Compound & Space group & Case & Theory & Remark & Result \\
\hline
WSi3C4(11-20) surface & P3m1 & 7.8 Å slab & WC & - & workfunction 4.85 eV \\
LuNiZnIn & F-43m & - & DFT-PBEsol & - & lowest zone-center optical phonon frequency (negative if imaginary) 104.5 1/cm \\
MnCo2Ni(110) surface & Pmm2 & 4.1 Å slab & DFT-PBE & - & average nearest-neighbor distance 2.391 Å; z_max − z_min of the slab's atomic positions 2.491 Å; minimum atomic pair distance r_min 2.336 Å \\
InGa3Se2S2 & P3m1 & neutral Se vacancy (next to 3 In), 32-atom cell, from the pure elements & DFT (LDA) & doubtful: it includes the strain energy of another functional's geometry & energy of formation 1.65 eV \\